compound, symmetry, case, theory, remark, result
substitutional W on the Mo site in the Mo(110)/amorphous Al2O3/Mo(110) stack with 6.2 extra O atoms per nm², -, "at interface 1, in the electrode monolayer next to the oxide, with 6 Mo–defect and 3 O–defect bonds, 8.9×10¹³ cm⁻²", PBEsol, one site in one model; another form of the defect shifts it differently; only its sign was checked against measurements, shift of the metal/oxide barrier for electrons (positive toward higher effective work function) -0.01 eV
reaction MoH2Cp2* → MoH2(Cp)* + (Cp)* on Si-terminated Mo5Si3(110), -, -, r²SCAN+rVV10//rev-vdW-DF2, this method puts whole depositions too far uphill, reaction energy with each species adsorbed separately -1.53 eV
Co (cobalt), "Fm-3m, No. 225", "[011] step on the (100) surface, vicinal model: unreconstructed (3 -1 1), single-height steps, terrace width = 3.7 Å", r²SCAN+rVV10 on rescaled PBEsol geometries, this method missed its lab check, ledge formation energy per edge repeat unit 324 meV; step formation energy β per unit length 130.7 meV/Å
Pca2₁ Hf0.5Zr0.5O2 with 12.5% Ti on the cation sites, -, "(001) film biaxially strained by -2%, one Hf14Zr14Ti4O64 SQS, P reversal in 32 f.u., lowest path found, path unconstrained", LDA, not checked against measurements; the path passes a structure below both polar states, energy barrier for polarization reversal 22.9 meV per formula unit
"O-deficient, C-doped monoclinic HfO2 (P21/c), 3.12% of anion sites holding C and 3.12% of O sites empty for charge neutrality", -, "σ = 0, Hf32C2O60 supercell", HSE06, not checked against measurements, shortest axis of the pseudocubic unit cell 5.147 Å; intermediate pseudocubic lattice parameter 5.180 Å; longest edge of the pseudocubic cell 5.321 Å
"HfO2 (amorphous, 6.7 surface OH per nm²)", -, "surface Hf atom (bonded to 6 O and H; 3.8 Å below the adsorbate-free surface's top heavy atom; one of 2 alike) beside intact adsorbed BH3, at a coverage of 0.84/nm²", r²SCAN+rVV10, "one small patch, and a learned potential made the glass", shortest Hf-O bond distance 1.99 Å; maximum bond distance r_max(Hf–O) 2.19 Å; bonded Hf–H distance 2.23 Å
oxygen vacancy near the SiO2/Ge(001) interface, -, "2-coordinated site (all Si) in amorphous SiO2, 5.3 Å away from interface 2", HISS, one site in one model; the same calculation in HSE06 missed its lab check, U_eff (q = +1) -2.33 eV
interstitial-type O defect near the boundary of non-crystalline HfO2 on non-crystalline Al2O3, -, "a-HfO2, 3.1 Å from interface 1, neighbours 2 Hf + 1 O at q = +2, 3 Hf at q = -2, EF = VBM of a-HfO2, μ from the O2 molecule", HSE06, one site in one model; includes a wider rearrangement of the stack; the defect moves or rebonds away from this site; not converged with the cell's size; not checked against measurements, E^f (q = 0) 0.71 eV; E^f (q = -1) 2.58 eV